Computed values

the gas-phase dissociative ionization e⁻ + Sb(vinyl)Cl2 → Sb(vinyl)Cl + Cl⁺ + 2 e⁻ was studied in r2SCAN-D4//ωB97X-D3(BJ) (remark: not checked against measurements), where its reaction threshold energy from thermochemistry at 0 K equals 16.35 eV.

Within PBE0-D3(BJ)//ωB97X-D3(BJ), the gas-phase dissociative ionization e⁻ + Ni(CO)(CNMe) → Ni(CO)⁺ + CNMe + 2 e⁻ (CNMe: methyl isocyanide) (remark: not checked against measurements) is found to have a reaction threshold energy from thermochemistry at 0 K of 9.44 eV.

Within PBE0-D3(BJ)//ωB97X-D3(BJ), e + PbOF₂ → O + PbF₂+ + 2e (dissociative ionization, gas phase) (remark: not checked against measurements) is found to have a reaction threshold energy from thermochemistry at 0 K of 11.73 eV.

Within PBE0-D3(BJ)//ωB97X-D3(BJ), the gas-phase reaction e + AuF → Au⁺ + F + 2e (remark: not checked against measurements) is found to have a reaction threshold energy from thermochemistry at 0 K of 12.17 eV.

Within PBE0-D3(BJ)//ωB97X-D3(BJ), the gas-phase dissociative electron attachment e⁻ + HfH → Hf + H⁻ (remark: not checked against measurements; an atom's spin-orbit lowering may be too small) is found to have a reaction threshold energy from thermochemistry at 0 K of 2.07 eV.

ion-pair production in the gas phase (e + GaH₂(OH₂) → H₂O⁺ + GaH₂⁻ + e) was studied in ωB97M-V//ωB97X-D3(BJ) (remark: not checked against measurements), where its reaction threshold energy from thermochemistry at 0 K equals 11.67 eV.

Within r2SCAN-D4//ωB97X-D3(BJ), the gas-phase dissociative electron attachment e⁻ + Y(MeCp)3 → Y(MeCp)2 + MeCp⁻ (remark: not checked against measurements) is found to have a reaction threshold energy from thermochemistry at 0 K of 2.27 eV.

the gas-phase dissociative electron attachment e⁻ + SiMe3(OEt) → SiMe2(OEt) + CH3⁻ was studied in r2SCAN-D4//ωB97X-D3(BJ) (remark: not checked against measurements), where its reaction threshold energy from thermochemistry at 0 K equals 3.79 eV.

Within PBE0-D3(BJ)//ωB97X-D3(BJ), the gas-phase dissociative ionization e⁻ + BMe2Cl → BMe2⁺ + Cl + 2 e⁻ (remark: not checked against measurements) is found to have a reaction threshold energy from thermochemistry at 0 K of 11.35 eV.

e + SnH₃Cl → H + SnH₂Cl+ + 2e (dissociative ionization, gas phase) was studied in ωB97M-V//ωB97X-D3(BJ) (remark: not checked against measurements), where its reaction threshold energy from thermochemistry at 0 K equals 10.96 eV.

the O⁻ + V(NH₂)⁺ ion-pair channel of gas-phase VO(NH₂) under electron impact was studied in ωB97M-V//ωB97X-D3(BJ) (remark: not checked against measurements; unsure, as CCSD(T) disagrees), where its reaction threshold energy from thermochemistry at 0 K equals 11.17 eV.

Within CCSD(T)//ωB97X-D3(BJ), the H⁻ + Ti(O)H⁺ ion-pair channel of gas-phase Ti(O)H₂ under electron impact (remark: not checked against measurements; some of this molecule's thresholds have a large triples correction) is found to have a reaction threshold energy from thermochemistry at 0 K of 9.58 eV.

Within r2SCAN-D4//ωB97X-D3(BJ), the gas-phase dissociative electron attachment e⁻ + Si(iBu)Cl2 → SiCl2⁻ + iBu (remark: not checked against measurements) is found to have a reaction threshold energy from thermochemistry at 0 K of 0.68 eV.

Within ωB97M-V//ωB97X-D3(BJ), e + RuF(NH₂) → F + Ru(NH₂)+ + 2e (dissociative ionization, gas phase) (remark: not checked against measurements) is found to have a reaction threshold energy from thermochemistry at 0 K of 12.24 eV.

Within ωB97M-V//ωB97X-D3(BJ), the gas-phase electron-impact dissociative ionization Si(GeH₃)F₃ + e⁻ → F⁺ + Si(GeH₃)F₂ + 2e⁻ (remark: not checked against measurements) is found to have a reaction threshold energy from thermochemistry at 0 K of 24.23 eV.

the gas-phase dissociative ionization e⁻ + EtNH2 → NH2CH2CH2 + H⁺ + 2 e⁻ (parent molecule: ethylamine) was studied in CCSD(T)//ωB97X-D3(BJ), where its reaction threshold energy from thermochemistry at 0 K equals 17.91 eV.